First-principles data

monoclinic Ta3W2 (C2/m, No. 12)
functional: optB88-vdW
N(E) within ~0.2 eV of EF: 0.831 states/eV per atom

Hf3SSe3Te2 (P3m1)
functional: HSE06+D3(BJ)
N(E) within ~0.2 eV of EF: 0.076 states/eV per atom

L12 Pt3Pu
functional: AM05
remark: doubtful
N(E) within ~0.2 eV of EF: 3.095 states/eV per atom
electron spin polarization in an energy window around EF: 94.73 %
largest on-site spin moment: 4.517 μB

orthorhombic Mg2Te3Zn (Immm, No. 71)
functional: OFR2
N(E) within ~0.2 eV of EF: 0.229 states/eV per atom

cubic Fe7InN2 (Fm-3m, No. 225), biaxial ε∥ = +0.75%, (001) plane
functional: DFT (r2SCAN)
N(E) within ~0.2 eV of EF: 0.670 states/eV per atom
electron spin polarization in an energy window around EF: -76.75 %
largest on-site spin moment: 3.133 μB

D019 Co3Mo, biaxial ε∥ = +0.5%, (0001) plane
functional: PBEsol+SOC
N(E) within ~0.2 eV of EF: 0.797 states/eV per atom
largest on-site spin moment: 0.340 μB
magnitude of the largest atomic orbital magnetic moment: 0.012 μB

tetragonal MnNaSb2 (P4/nmm, No. 129)
functional: DFT (r2SCAN)
N(E) within ~0.2 eV of EF: 0.509 states/eV per atom
largest on-site spin moment: 4.147 μB

orthorhombic BiGaSe4 (Cmmm, No. 65)
functional: DFT (r2SCAN)
N(E) within ~0.2 eV of EF: 0.810 states/eV per atom

Hf2Ti2NbN5 (R-3m)
functional: DFT (r2SCAN)
N(E) within ~0.2 eV of EF: 0.344 states/eV per atom

TiNb3CN3 (P3m1), -3.6% uniaxial strain along [11-20], other dimensions held
functional: DFT (PBEsol)
N(E) within ~0.2 eV of EF: 0.388 states/eV per atom
E_strain: 21.18 meV per atom
uniaxial tensile stress (negative in compression): -18.32 GPa

monoclinic In4Lu (P21/m, No. 11)
functional: TM
N(E) within ~0.2 eV of EF: 0.458 states/eV per atom

rhombohedral IrPd3Y2 (R-3m, No. 166), under 8 GPa pressure
functional: DFT (r2SCAN)
N(E) within ~0.2 eV of EF: 0.699 states/eV per atom

Co3Ni2Si5 (C2/m), on the lattice of Co3Pt2Si5
functional: DFT (r2SCAN)
N(E) within ~0.2 eV of EF: 0.478 states/eV per atom

hexagonal GaPuRh (P-62m, No. 189)
functional: HISS
remark: not the ground state
N(E) within ~0.2 eV of EF: 0.564 states/eV per atom
electron spin polarization in an energy window around EF: 7.68 %
largest on-site spin moment: 4.803 μB

monoclinic AgCu5Ni2 (C2/m, No. 12), +2% (010) biaxial strain, out-of-plane dimension fixed
functional: HISS
N(E) within ~0.2 eV of EF: 0.214 states/eV per atom
electron spin polarization in an energy window around EF: -7.87 %
largest on-site spin moment: 0.966 μB

tetragonal GeO6Sc2Zn (P4/mmm, No. 123), in the ZnIn2GeO6 lattice
functional: DFT (PBEsol)
N(E) within ~0.2 eV of EF: 0.147 states/eV per atom

orthorhombic AsBaClPb (Pmm2, No. 25), in the BaPbPCl lattice
functional: rVV10
N(E) within ~0.2 eV of EF: 0.325 states/eV per atom

tetragonal MoW5 (P4/mmm, No. 123)
functional: DFT (r2SCAN)
N(E) within ~0.2 eV of EF: 0.438 states/eV per atom

NbMoRuNi (F-43m)
functional: hybrid DFT (HSE06)
N(E) within ~0.2 eV of EF: 1.041 states/eV per atom

rhombohedral Co2Cu3Mo3 (R32, No. 155)
functional: hybrid DFT (HSE06)
remark: doubtful: a missing or small moment may come from starting with too little spin, or none
N(E) within ~0.2 eV of EF: 0.655 states/eV per atom

orthorhombic CoIrRhV (Pmmm, No. 47), under 2 GPa pressure
functional: DFT (r2SCAN)
N(E) within ~0.2 eV of EF: 0.525 states/eV per atom
average Fermi velocity: 4.484 10⁵ m/s

Ir2Ni (P-3m1), +1.5% biaxial strain in the (11-20) plane, other dimensions held
functional: DFT (PBEsol)
N(E) within ~0.2 eV of EF: 1.384 states/eV per atom
average Fermi velocity: 3.708 10⁵ m/s
E_strain: 13.60 meV per atom
mean in-plane stress σ∥ (positive = tensile): 10.78 GPa

orthorhombic Mn3Sb (Cmcm, No. 63)
functional: DFT (PBEsol)
remark: doubtful: it relaxed to a cell whose proportions differ from the given one's by over 8%
N(E) within ~0.2 eV of EF: 0.880 states/eV per atom
electron spin polarization in an energy window around EF: 16.79 %
largest on-site spin moment: 3.093 μB

orthorhombic NSn4 (Cmce, No. 64)
functional: DFT (PBEsol)
N(E) within ~0.2 eV of EF: 0.393 states/eV per atom